First-principles data

1. an As dangling bond (backed by one Al, one Ga and one In) near the interface of Al2O3 on As-terminated In0.5Ga0.5As(001), 1.1 Å into the In0.5Ga0.5As from interface 1, the upper As-terminated (001) face of In0.5Ga0.5As against Al2O3, total charge 0, reaction: among the atoms of As-H + HF, a step that breaks As-H, Al-O and F-H and forms As-As, O-Al, O-Al, Al-O, Al-O and H-H: HSE06 hybrid DFT (remark: one path at one site in one model; an end point may not be fully relaxed; may include a change elsewhere in the stack; not checked against measurements) relative energy of the initial configuration (zero: neutral passivated defect alone + gaseous HF) 0.43 eV, final-state energy minus the summed energies of the separate neutral passivated site and gas-phase HF molecule -0.98 eV